Calculated properties

crystal, system, method, remark, result
gaseous RuBr, name: ruthenium monobromide, binary-encounter-Bethe (BEB) theory on G0W0 levels//ωB97X-D3(BJ), not checked against measurements, "kiz (Maxwellian, Te = 2 eV) 9e-16 m³/s; kiz (Maxwellian, Te = 3 eV) 5.5e-15 m³/s; kiz (Maxwellian, Te = 5 eV) 2.7e-14 m³/s; kiz (Maxwellian, Te = 10 eV) 1.1e-13 m³/s"
c-silicon, "bismuth-tellurium pair (Bi_Si–Te_Si), charge 0, spin 1/2, about C3v symmetry, nucleus: Bi with 3 Si at 2.62 to 2.63 Å and 1 Te at 3.21 Å, part of the defect, 3.99 Å from the atom with the most spin", DD-PBE0 on HSE06 geometries, probably depends on the cell's size, Voronoi spin population of the atom 0.010 electrons
amorphous InGaZnO_x (In/Ga/Zn molar ratio 1/2/1), "In atom (bonded to 5 O at 2.01 to 2.27 Å), melt-quench model no. 6, without defects", DFT-r2SCAN, "such values missed their lab check, which had only other elements; a learned potential made the glass", ¹¹⁵In NQCC (C_Q) -153 MHz; quadrupolar asymmetry 0.15
amorphous InGaZnO_x (In/Ga/Zn molar ratio 4/2/3), "O atom (bonded to 3 In and 1 Ga; 3.40 Å from the defect) at an O vacancy with one H 3.4 Å away (charge -1; as H on metal; the missing O was bonded to 1 In, 1 Ga and 2 Zn; the metals nearest to the vacant site are In at 1.4 Å, In at 2.1 Å, In at 2.1 Å, Zn at 3.0 Å and Ga at 3.4 Å)", LAK on r2SCAN geometries, "such values missed their lab check; a learned potential made the glass; metals trap two of the electrons, and in HSE06 such forms are almost never as stable as charge +1; the sign means little, as η is near 1", ¹⁷O C_Q -1.38 MHz
Zn₂SnO₄ (P₄₁₂₂) doped with Ge on 3.12% of the Zn sites (7.7×10²⁰ cm⁻³), "neutral dopants periodically arranged on sites of symmetry 2 with 6-fold oxygen coordination, undoped lattice constants from r2SCAN, SOC omitted", TASK on r2SCAN geometries, "not checked against measurements; another form is close in energy, and other methods may prefer it; the Fermi level is uncertain", EF − EC 1.296 eV
amorphous InGaZnO_x (In/Ga/Zn molar ratio 2/1/1), "O atom (neighbours Zn at 1.87 Å (which has 4 O), Ga at 1.93 Å (5 O), In at 2.11 Å (5 O); 2.56 Å from the defect) at interstitial H (charge -1; as H on metal; nearest metals In at 1.8 Å, In at 2.1 Å, In at 2.8 Å, Ga at 3.1 Å and In at 3.2 Å)", HSE06 on r2SCAN geometries, such values missed their lab check; a learned potential made the glass; usually not the lowest form at this charge, ¹⁷O C_Q 5.28 MHz; quadrupolar asymmetry 0.48
the reaction H2* + Cl* → HCl* + H* on Si-terminated TaSi2(10-12) precovered with 9.2 Cl per nm², 1.53 nm² cell, harmonic transition-state theory on optB88-vdW//rev-vdW-DF2, "the same calculation in rev-vdW-DF2 missed its lab check on clean surfaces' barriers; the surface itself rearranges; the layer rearranges into a lower form than its reference; the layer rearranges into a higher form than its reference, and a lower one may exist; an adsorbed state may be short-lived; the layer has a lower arrangement that the search missed; may include a further rebuilding of the surface; the layer is metastable", log10 of the forward rate constant in site⁻¹ s⁻¹ at 200 °C and unit coverages -4.5; log10 of the forward rate constant in site⁻¹ s⁻¹ at 300 °C and unit coverages -2.1; log10 of the forward rate constant in site⁻¹ s⁻¹ at 400 °C and unit coverages -0.4
the reaction Al(CH3CH(CH2)CH3)2* → Al(CH3CH(CH2)CH3)* + CH3CH(CH2)CH3* on Al-terminated D023-ZrAl3(110), -, RPBE//rev-vdW-DF2, "no saddle, as the path falls straight to the products; the top lies below the separated reactants or products", Ea along the proposed path (from the adsorbed reactant) -0.13 eV